DFT results

DFT-PBEsol run on WTiSiGe₃ in No. 38 (remark: without LO-TO splitting) finished: highest-frequency Γ mode without LO–TO splitting = 307 1/cm
DFT-PBEsol run on Ru2Ni2GeSi in P4mm (remark: without LO-TO splitting) finished: highest-frequency Γ mode without LO–TO splitting = 414 1/cm
MACE-MPA-0 (machine-learned potential) run on K₃Nb₂BiO₉ in No. 164 (remark: without LO-TO splitting) finished: highest-frequency Γ mode without LO–TO splitting = 784 1/cm
DFT-HSE06 run on Rb₃TeF in No. 221, +2% equibiaxial strain in (001) (remark: without LO-TO splitting) finished: highest-frequency Γ mode without LO–TO splitting = 189 1/cm